Crystal	Space group	Functional	Result	experiment
ZrAgF6	Fm-3m, no. 225	r²SCAN	volumetric mass density 3.488 g/cm3	-
Fr4MgP2	R-3m, no. 166	r²SCAN	volumetric mass density 4.786 g/cm3; mean nearest-neighbour distance 3.140 Å; cell length a 6.400 Å; unit cell dimension c 28.71 Å; mean bond length between the Mg site and its 2 nearest neighbours 2.381 Å	-
wurtzite CdSe	P63mc, no. 186	r²SCAN+D3(BJ)	volumetric mass density 5.581 g/cm3; mean nearest-neighbour distance 2.643 Å; cell length a 4.319 Å; unit cell dimension c 7.050 Å; minimum distance from Cd to any other atom 2.643 Å	density 5.74 g/cm³ (300 K), a = 4.3, c = 7.007 Å (wurtzite)
AlCoSe3	Cmc21, no. 36	r²SCAN	volumetric mass density 5.713 g/cm3; mean nearest-neighbour distance 2.418 Å; cell length a 3.625 Å; cell length b 18.96 Å; unit cell dimension c 5.460 Å; mean bond length between the Al site and its 6 nearest neighbours 2.551 Å	-
CH4N2Se	P-421m, no. 113	HSE06+D3	volumetric mass density 1.854 g/cm3; mean nearest-neighbour distance 1.159 Å; unit cell dimension c 5.704 Å; mean distance between the Se site and its first-shell neighbors 1.862 Å	-
V5Co6Si	Cmmm	r²SCAN	volumetric mass density 7.490 g/cm3; mean nearest-neighbour distance 2.451 Å; cell length a 4.035 Å; cell length b 12.13 Å; unit cell dimension c 5.766 Å; mean bond length between the Co site and its 8 nearest neighbours 2.482 Å	-
W3CAs	Cmcm, no. 63	r²SCAN	volumetric mass density 15.47 g/cm3; mean nearest-neighbour distance 2.194 Å; cell length a 3.122 Å; cell length b 11.05 Å; unit cell dimension c 7.943 Å; mean bond length between the W site and its 2 nearest neighbours 2.102 Å	-
SnSSe	Pccm, no. 49	r²SCAN+D3(BJ)	volumetric mass density 4.086 g/cm3; mean nearest-neighbour distance 2.485 Å; cell length a 6.263 Å; cell length b 9.125 Å; unit cell dimension c 6.535 Å	-
In2Sc3Ga2As7	I4mm	r²SCAN	volumetric mass density 5.775 g/cm3; mean nearest-neighbour distance 2.714 Å; cell length a 3.874 Å; unit cell dimension c 39.41 Å; mean bond length between the As site and its 6 nearest neighbours 2.766 Å	-
CsSiN	P4/nmm, no. 129	HSE	volumetric mass density 2.765 g/cm3; mean nearest-neighbour distance 2.115 Å; cell length a 5.806 Å; unit cell dimension c 6.234 Å; mean distance between the Si site and its first-shell neighbors 1.578 Å	-
V4CrNi3	P4/mmm	GGA-PBEsol	volumetric mass density 7.604 g/cm3; mean nearest-neighbour distance 2.482 Å; cell length a 3.001 Å; unit cell dimension c 10.47 Å; mean distance between the Ni site and its first-shell neighbors 2.618 Å	-
Mg2CdSnSe4	Pmm2	GGA-PBEsol	volumetric mass density 5.504 g/cm3; mean nearest-neighbour distance 2.759 Å; cell length a 3.969 Å; cell length b 5.665 Å; unit cell dimension c 7.994 Å; mean bond length between the Cd site and its 6 nearest neighbours 2.857 Å	-